Simulation summary

With r2SCAN, we obtain for CaNi4Sn2 (I4/mcm) (r2SCAN-optimized geometry) a product of bulk resistivity and electron mean free path for current along a, with constant mean free path of 21.4 ×10⁻¹⁶ Ω m², a resistivity–mean free path product for transport along c, constant-λ approximation of 10.6 ×10⁻¹⁶ Ω m² and a resistivity-mean free path product ρλ in the constant-λ approximation (from the orientationally averaged conductivity) of 16.0 ×10⁻¹⁶ Ω m².

Calculations on Hf2Zn (I4/mmm) (r2SCAN-optimized geometry) with r²SCAN with spin–orbit coupling yield a product of bulk resistivity and electron mean free path for current along a, with constant mean free path of 10.6 ×10⁻¹⁶ Ω m², a resistivity–mean free path product for transport along c, constant-λ approximation of 22.9 ×10⁻¹⁶ Ω m² and a resistivity-mean free path product ρλ in the constant-λ approximation (from the orientationally averaged conductivity) of 12.9 ×10⁻¹⁶ Ω m².

With r2SCAN, we obtain for LiSr2Ge3 (Fmmm) (r²SCAN geometry, a < b < c setting) a product of bulk resistivity and electron mean free path for current along a, with constant mean free path of 59.3 ×10⁻¹⁶ Ω m², a (ρ₀λ)_b, constant mean free path of 161 ×10⁻¹⁶ Ω m², a resistivity–mean free path product for transport along c, constant-λ approximation of 100 ×10⁻¹⁶ Ω m² and a resistivity-mean free path product ρλ in the constant-λ approximation (from the orientationally averaged conductivity) of 90.7 ×10⁻¹⁶ Ω m².

With r²SCAN with spin–orbit coupling, we obtain for Nb4N5 (I4/m) (r2SCAN-optimized geometry) a product of bulk resistivity and electron mean free path for current along a, with constant mean free path of 35.1 ×10⁻¹⁶ Ω m², a resistivity–mean free path product for transport along c, constant-λ approximation of 7.12 ×10⁻¹⁶ Ω m² and a resistivity-mean free path product ρλ in the constant-λ approximation (from the orientationally averaged conductivity) of 15.2 ×10⁻¹⁶ Ω m².

Calculations on CaZn2Si2 (I4/mmm) (r2SCAN-optimized geometry) with LAK yield a product of bulk resistivity and electron mean free path for current along a, with constant mean free path of 25.7 ×10⁻¹⁶ Ω m², a resistivity–mean free path product for transport along c, constant-λ approximation of 35.3 ×10⁻¹⁶ Ω m² and a resistivity-mean free path product ρλ in the constant-λ approximation (from the orientationally averaged conductivity) of 28.3 ×10⁻¹⁶ Ω m².

With LAK, we obtain for LaMgGa (P-62m) (r2SCAN-optimized geometry) a product of bulk resistivity and electron mean free path for current along a, with constant mean free path of 207 ×10⁻¹⁶ Ω m², a resistivity–mean free path product for transport along c, constant-λ approximation of 89.0 ×10⁻¹⁶ Ω m² and a resistivity-mean free path product ρλ in the constant-λ approximation (from the orientationally averaged conductivity) of 143 ×10⁻¹⁶ Ω m².

Calculations on m-Ni4B3 (r2SCAN-relaxed structure, b < a < c) with LAK yield a resistivity-mean free path product ρλ in the constant-λ approximation (from the orientationally averaged conductivity) of 16.2 ×10⁻¹⁶ Ω m².

With r2SCAN, we obtain for TlCu2Se2 (I4/mmm) (r2SCAN-optimized geometry) a product of bulk resistivity and electron mean free path for current along a, with constant mean free path of 17.2 ×10⁻¹⁶ Ω m², a resistivity–mean free path product for transport along c, constant-λ approximation of 62.0 ×10⁻¹⁶ Ω m² and a resistivity-mean free path product ρλ in the constant-λ approximation (from the orientationally averaged conductivity) of 22.7 ×10⁻¹⁶ Ω m².

Calculations on Re3As7 (Im-3m) (r2SCAN-optimized geometry) with LAK yield a ρ₀λ product (constant mean free path approximation) of 42.2 ×10⁻¹⁶ Ω m².

Calculations on Pd13Ga5 (C2/m) (r2SCAN structure, axes b < c < a) with HSE06 yield a resistivity-mean free path product ρλ in the constant-λ approximation (from the orientationally averaged conductivity) of 22.1 ×10⁻¹⁶ Ω m².

With LAK, we obtain for rhombohedral trinickel diselenide (R32) (r2SCAN-optimized geometry) a product of bulk resistivity and electron mean free path for current along a, with constant mean free path of 17.1 ×10⁻¹⁶ Ω m², a resistivity–mean free path product for transport along c, constant-λ approximation of 18.1 ×10⁻¹⁶ Ω m² and a resistivity-mean free path product ρλ in the constant-λ approximation (from the orientationally averaged conductivity) of 17.5 ×10⁻¹⁶ Ω m².

With LAK, we obtain for CsCl-type RhBe (r2SCAN-optimized geometry) a ρ₀λ product (constant mean free path approximation) of 5.64 ×10⁻¹⁶ Ω m².